Computed values

* CuInSeS (I212121): r²SCAN nearest-neighbour bond length d(Cu–S) 2.29 Å, nearest-neighbour bond length d(Cu–Se) 2.45 Å, nearest-neighbour bond length d(In–S) 2.52 Å
* InF3 (R-3c): r²SCAN 1D u_rms(In) at 298 K 0.097 Å, 1D u_rms(F) at 298 K 0.133 Å
* natisite-type Li2VSiO5: r2SCAN+U c_V(298 K) 0.886 kJ/(kg K)
* Mg2Si2AsP3 (C2): r²SCAN optical permittivity ε_opt 7.97, ionic part of the relative permittivity 2.34, refractive index 2.82, birefringence 0.062, electronic zero-frequency reflectivity R(0) 0.227, electronic polarizability volume 28.6 Å³ per formula unit
* beta-Ga2O3: r²SCAN average static dielectric constant 10.6, mean polar phonon frequency 73 meV, mean phonon energy 50 meV; vs lab value: static permittivity 10.2 (β, 297 K, at 5 to 500 kHz)
* Th3P4-type Th3Sb4: r2SCAN+rVV10 and r2SCAN largest thickness-shear coupling k² 0.6 %, maximum e_31,f of a clamped film 0.35 C m⁻², maximum energy harvesting figure of merit 0.38 GPa
* Cu2ZnSiS4 (Pmn21): r²SCAN hole Fröhlich mass 1.2 m0, electron effective mass in the Fröhlich model 0.27 m0
* Cs2TeO3 (P321): HSE optical permittivity ε_opt 2.80, refractive index 1.67, birefringence 0.036, electronic zero-frequency reflectivity R(0) 0.063, electronic polarizability volume 13.8 Å³ per formula unit
* SrV3O7 (Pnma), evaluated at temperature T = 300 K: r2SCAN+U phonon thermal conductivity along the a axis 1.6 W/m·K, b-axis lattice thermal conductivity 4.6 W/m·K, c-axis phonon thermal conductivity k_ph 3.2 W/m·K
* Ho3CuSiS7 (P63), evaluated at temperature T = 300 K: r²SCAN frequency at 50% cumulative lattice thermal conductivity 38 cm-1, frequency at 90% cumulative lattice thermal conductivity 89 cm-1
* KInTe2 (I4/mcm): r2SCAN+rVV10 averaged K self-IFC 24 N/m, averaged In self-IFC 111 N/m, averaged Te self-IFC 80 N/m
* BaIn2As2O7 (R32): r²SCAN (remark: has imaginary modes) most negative phonon frequency -64 cm-1, maximum phonon frequency 893 cm-1, frequency of the uppermost LO branch as q → 0 893 cm-1